formula & space group & system & theory & remark & result \\
\hline
monoclinic HfO2 & P21/c & vacancy of O, charge +1, spin 1/2, on the O site with 3 Hf at a mean 2.08 Å, about C1 symmetry, nucleus: Hf with 7 O at 2.04 to 2.25 Å, 3.39 Å from the atom with the most spin & PBEsol on HSE06 geometries & - & net spin on the atom (in its Voronoi cell) 0.005 electrons \\
cubic MgCuSn & F-43m, cubic & - & DFT-PBEsol & not checked against measurements & electron-phonon coupling constant λ 0.260; transport electron-phonon coupling constant λ_tr 0.240; logarithmic average phonon energy ω_log 15.4 meV \\